{"formula": "Zr3S", "sg": "Cmcm", "xc": "r²SCAN", "avg. imaginary dielectric constant from band-to-band transitions (800–2500 nm)": 40.9, "mean absorption cross section per unit volume of a small sphere in water at wavelengths from 700 to 1350 nm [μm² per μm³]": 4.2, "mean absorption cross section per unit volume of a small sphere in water at wavelengths from 400 to 700 nm [μm² per μm³]": 13.6}
{"formula": "Fe2CoB2", "sg": "Cmmm", "xc": "r²SCAN", "avg. imaginary dielectric constant from band-to-band transitions (800–2500 nm)": 29.7, "mean absorption cross section per unit volume of a small sphere in water at wavelengths from 700 to 1350 nm [μm² per μm³]": 7.2, "mean absorption cross section per unit volume of a small sphere in water at wavelengths from 400 to 700 nm [μm² per μm³]": 14.9}
{"formula": "Hf5N2", "sg": "C2/c", "xc": "r²SCAN", "avg. imaginary dielectric constant from band-to-band transitions (800–2500 nm)": 34.0, "mean absorption cross section per unit volume of a small sphere in water at wavelengths from 700 to 1350 nm [μm² per μm³]": 5.8, "mean absorption cross section per unit volume of a small sphere in water at wavelengths from 400 to 700 nm [μm² per μm³]": 16.9}
{"formula": "Sr2Ir3Ga9", "sg": "C2/c", "xc": "r²SCAN", "avg. imaginary dielectric constant from band-to-band transitions (800–2500 nm)": 29.1, "mean absorption cross section per unit volume of a small sphere in water at wavelengths from 700 to 1350 nm [μm² per μm³]": 5.4, "mean absorption cross section per unit volume of a small sphere in water at wavelengths from 400 to 700 nm [μm² per μm³]": 11.6}